Computed values

According to optB88-vdW//rev-vdW-DF2, SiHBr2 on Si-terminated HfSi(210) (b < c < a setting) (remark: the same calculation in rev-vdW-DF2 missed its lab check; some starts fell apart, so it may be short-lived) has a formation energy taking HBr(g), SiH4(g) and H2(g) as reference states of -3.54 eV.

At the transition-state theory on r²SCAN+rVV10 level, bis(cyclopentadienyl)dimethylhafnium adsorbed on a full inhibitor layer of trimethoxy(propyl)silane (bound by Si(nPr)(OMe)3 + H* → SiC5H13O2* + CH4O; 2.8 per nm²) on amorphous SiO2 surface with an OH density of 4.1 nm⁻² (lateral cell area 1.45 nm², under 10 Pa of gas) (remark: not checked against measurements; one patch of a glass that a learned potential made; the slab has a lower form; with estimated vibrations) shows a log10 of the equilibrium fractional coverage of the molecular (non-dissociated) precursor state at 250 °C, ignoring its reactions of -9.1.

According to ωB97M-V/C-PCM//B3LYP-D4, aqueous-phase scission of the gallium–arsenic bond in Ga(OH)2(H2O)-AsH2 (a molecular model for GaAs) by H3PO4 (plus 2 explicit H2O, etchant conc. 1 M, route beginning with attachment of the incoming group to the metal) (remark: this method missed its lab check; in ωB97M-V/SMD it lies below a neighboring minimum, so is no barrier from that side; includes the metal's uptake of water; the metal may hold too few waters) has a ΔG(TS3, Ga–As cleavage) vs. separated reactants at 25 °C of -6.2 kJ mol⁻¹.

At the r²SCAN ΔSCF on r²SCAN+rVV10 geometries level, a C atom (in C2H3O; bonded to 3 H and C) of reacted acetic acid (split into C2H3O (on Ta) and OH (on Ta)) on clean Ta(110) surface (0.81 nm⁻² coverage) (remark: other products may be lower) shows a C 1s core-electron binding energy (CEBE) from E_F on a scale anchored to one measured line of 284.75 eV.